First-principles data

- gas-phase abstraction Ru(dmbd)(CO)3 + Br → Ru(CH3C(CH2)C(CH2)CH2)(CO)3 + HBr, dmbd: 2,3-dimethylbutadiene: transition-state theory with Eckart tunneling on r2SCAN-D4//ωB97X-D3(BJ) (remark: not checked against measurements) common logarithm of the high-pressure limiting rate coefficient in cm³ molecule⁻¹ s⁻¹ at 100 °C -10.7, common logarithm of the high-pressure limiting rate coefficient in cm³ molecule⁻¹ s⁻¹ at 200 °C -11.0, common logarithm of the high-pressure limiting rate coefficient in cm³ molecule⁻¹ s⁻¹ at 300 °C -11.2, common logarithm of the high-pressure limiting rate coefficient in cm³ molecule⁻¹ s⁻¹ at 400 °C -11.3